compound & case & theory & remark & energy of the transition state relative to the gas-phase reactant [eV] \\
\hline
H$_{2}$O* → OH* + H* on Ru(0001) precovered with 2.0 CH$_{2}$CHCHCH$_{2}$/nm² & surface cell area 1.02 nm² & RPBE//rev-vdW-DF2 & any barrier to entering the layer is left out & 0.74 \\
reaction Mo(CH2CHCH2)Cp(CO)2* → MoCp(CO)2* + CH2CHCH2* on Mo(321) & - & r2SCAN+rVV10//rev-vdW-DF2 & the same calculation in rev-vdW-DF2 missed its lab check; DFT didn't follow the whole path & -5.72 \\
I transfer from adsorbed CH$_{3}$CH$_{2}$I to the surface, leaving adsorbed C$_{2}$H$_{5}$, on Rh(111) already bearing 1.9 MeCp ligands per square nanometer & surface cell area 1.57 nm² & optB88-vdW//rev-vdW-DF2 & the same calculation in rev-vdW-DF2 missed its lab check on clean surfaces' barriers; any barrier to entering the layer is left out & -0.83 \\